DFT results

r2SCAN+rVV10 predicts that the etch step (*O)2SiF(OH) + HCl(g) → (*O)SiClF(OH) + *OH (HCl breaking the Si-O back bond) on amorphous SiO2 surface with an OH density of 4.1 nm⁻² (initial bond lengths at one Si site: Si–F 1.59 Å, Si–O 1.59, 1.61, 1.63 Å, cell area 1.45 nm²) (remark: one patch of a glass that a learned potential made; one site of one small amorphous model; the reference surface relaxed to a lower form; the surface is metastable, as it has a lower form) has a ΔE_ZPE for the barrier measured from the adsorbed state of 0.06 eV, a ZPE correction to the transition-state energy (vs. separated reactants) of 0.12 eV, a zero-point energy contribution to the adsorption energy prior to reaction of 0.06 eV and a reaction ZPE change, ΔZPE_rxn (product minus separated reactants) of 0.11 eV.
r2SCAN on r2SCAN+rVV10 geometries gives one CO2 molecule in hydrogenated amorphous silicon carbon nitride (SiCN:H) with 21 at.% H (model composition Si46N32C26H28) (lowest-energy site in one cell, centered 1.59 Å from the nearest atom of the pristine glass, shortest contact O–H 1.94 Å) (remark: not checked against measurements; the glass is a bond-switching model; for the intact gas, which may also react with the glass) a dissolution energy (referenced to the free gas, negative if favorable) of 0.86 eV.
optB88-vdW//rev-vdW-DF2 predicts that the elementary step MoCl2* → MoCl* + Cl* on β-Mo2N(001) (Mo/N termination) (remark: this method puts whole depositions too far uphill) has a reaction energy with each species adsorbed separately of 0.35 eV.
rev-vdW-DF2 on r2SCAN+rVV10 geometries predicts that a single Ni atom on unsupported pristine single-layer graphene at 4% equibiaxial tensile strain (remark: not checked against measurements) has a penetration barrier through the sheet from the landing site of 5.08 eV.
HSE06 hybrid DFT gives an Al atom (bonded to 5 O at 1.82 to 1.97 Å; 2.6 Å from the defect's centre; 1.9 Å into the amorphous Al2O3 from the interface) at interstitial H (charge +1; 1.1 Å into the amorphous Al2O3 from the interface) in a stack of amorphous Al2O3/amorphous InGaZn4O7 heterostructure (remark: one small model of the interface) a ground-state intrinsic atomic orbital (IAO) charge on the aluminum atom of 1.31 e.
LAK on r2SCAN geometries gives an O atom (bonded to 1 In and 2 Ga; 2.44 Å from the defect) at interstitial H (charge +1; as a hydroxyl; nearest metals Ga at 2.5 Å, Zn at 2.5 Å, In at 3.0 Å, Ga at 3.4 Å and In at 3.4 Å) in amorphous In-Ga-Zn oxide (In:Ga:Zn = 1:4:1) (remark: such values missed their lab check; a learned potential made the glass) a C_Q (e²qQ/h) of ¹⁷O of 4.79 MHz.
transition-state theory on optB88-vdW//r2SCAN+rVV10 gives MoO2Cl2 adsorbed on a full inhibitor layer of acetylacetone (enol) (bound by Hacac → C5H7O2* + ½ H2; 2.7 per nm²), less one molecule per cell, on bare Co(0001) (1.47 nm² cell, gas at 10 Pa) (remark: not checked against measurements; with estimated vibrations) a log10 of the equilibrium site occupancy (fraction of sites) by the intact molecule at 400 °C, neglecting reactions of 0.0.
r2SCAN + SOC + Boltzmann transport with a constant relaxation time predicts that GeNiSc (space group Pnma, no. 62) (relaxed using the r2SCAN functional, b the shortest axis and c the longest) (remark: the same calculation in r2SCAN missed its lab check on Hall coefficients for a constant mean free path; so anisotropic that a polycrystal's value can lie far from the mean) has a normal Hall coefficient at 295 K (low field along a, negative for n-type conduction) of 6.20 ×10⁻¹⁰ m³/C, a normal Hall coefficient at 295 K (low field along b, negative for n-type conduction) of 1.73 ×10⁻¹⁰ m³/C, a weak-field ordinary Hall constant at 295 K for a c-axis field (positive if hole-like) of 2.14 ×10⁻¹⁰ m³/C and an ordinary ⟨RH⟩ (295 K, B → 0, orientation average) of 3.36 ×10⁻¹⁰ m³/C.
r2SCAN with HSE06 band edges + a polaron self-interaction correction gives Er on the Al site (ErAl) in Al7InN8 (space group Cm, no. 8) (chemically ordered alloy, 2a site, 4 N neighbors, mean bond length 1.91 Å) (remark: may be too deep; the host's gap may be too narrow; 4f levels left out) a (0/+) defect level above the top of the valence band of 0.24 eV and a (0/+) defect level below the bottom of the conduction band of 4.29 eV.
HSE06 hybrid DFT gives a nitrogen–silicon divacancy (VN–VSi) in N2OSi2 (space group Cmc21, no. 36) (charge 0, spin 1/2, about C1 symmetry, nucleus: N with 2 Si at 1.71 to 1.72 Å, with the most spin) a p-orbital spin population in the atom's PAW sphere of 0.538 electrons.
PBE0-D3(BJ)//ωB97X-D3(BJ) predicts that the gas-phase ion-pair formation e⁻ + GaH3(OMe2) → GaH3⁻ + Me2O⁺ + e⁻ (remark: not checked against measurements) has a thermochemical threshold at 0 K of 9.83 eV.
PBE0-D3(BJ)//ωB97X-D3(BJ) predicts that the gas-phase reaction WF6 + Si(OH)(OSiH3)3 → W(OSi(OSiH3)3)F5 + HF (second reactant: a molecular model of a lone silanol; surface modeled: silica) (remark: not checked against measurements) has an enthalpy barrier at 298 K with respect to the free reactants on the singlet potential energy surface of 49.8 kJ mol⁻¹.
HISS predicts that F occupying the oxygen site in underdense a-InGaZnO4 (ρ = 5.24 g cm⁻³) (for EF at the conduction band minimum and ½F2 and ½O2 reservoirs, at the oxygen site formerly bound to gallium at 1.81 and 1.85 Å and zinc at 2.01 Å) (remark: a learned potential made the glass; not checked against measurements; one site in one model; may include the glass's own relaxation) has an E^f (q = +1) of 0.10 eV.
ωB97X-D3(BJ) predicts that gaseous InCl3(NHMe2)⁺ (doublet, in loosely held pieces, cation of: trichloro(dimethylamine)indium) has a q_Hirshfeld(In) of 0.71 e, a minimum Hirshfeld charge on a single Cl atom of -0.21 e, a maximum Cl partial atomic charge (Hirshfeld) of -0.14 e, a Hirshfeld spin population on the In atom of 0.00, a minimum Hirshfeld atomic spin population ρs(Cl) of 0.00 and a most positive spin population of an individual chlorine atom from Hirshfeld analysis of 0.01.
ωB97X-D3(BJ) gives the product complex of the gas-phase reaction Si(CH3)3(NHSi(CH3)3) + Si(OH)(OSiH3)3 → Si(CH3)3(OSi(OSiH3)3) + Si(CH3)3(NH2) (singlet; second reactant: a molecular model of a lone silanol; surface modeled: silica) a hydrogen–nitrogen distance for the bond that the reaction forms of 1.01 angstrom and a Mayer bond order of the H–N bond formed in the reaction of 0.94.
PBEsol ΔSCF on r2SCAN geometries predicts that an O atom (bonded to 4 Hf at 2.13 to 2.31 Å; 4.2 Å into the monoclinic HfO2(010) from the electrode's outer plane) in a stack of monoclinic HfO2(010) between Pt(111) electrodes (remark: atoms' shifts narrowly missed their lab check; one small model of the interface; the shift's zero is unsure by a few tenths of an eV) has a core-level shift (CLS) of O 1s from its mean binding energy in (010)-oriented monoclinic HfO2 between 3 and 5.5 Å from the metal of 0.00 eV, an initial-state (IS) core-level shift ΔEIS of O 1s, with the mean binding energy 3 to 5.5 Å away from the metal in monoclinic HfO2(010) taken as zero of 0.02 eV and a contribution of final-state effects to the oxygen 1s core-level shift, measured from the mean line of atoms lying 3 to 5.5 Å from the metal in monoclinic HfO2(010) of -0.02 eV.